First-principles data

monoclinic Y2Mn2Ga2B (C2/m, monoclinic), +0.5% biaxial strain in the (100) plane by DFT (PBEsol) → average volume per atom 16.3 Å³ per atom